amorphous HfO2 with 6.7 OH per nm², tris(methylcyclopentadienyl)yttrium adsorbed on a full inhibitor layer of butanethiol (bound by BuSH + OH* → C4H9S* + H2O; 3.3 per nm²), 1.19 nm² cell by transition-state theory on r2SCAN+rVV10 (remark: not checked against measurements; crowded by its periodic images; one patch of a glass that a learned potential made; with estimated vibrations) => Arrhenius activation energy of molecular desorption (250 °C) 0.81 eV, log10 of the prefactor of molecular desorption in s⁻¹ (250 °C) 18.2, log10 of the rate constant of molecular desorption in s⁻¹ (150 °C) 8.6, log10 of the rate constant of molecular desorption in s⁻¹ (250 °C) 10.4, log10 of the rate constant of molecular desorption in s⁻¹ (350 °C) 11.7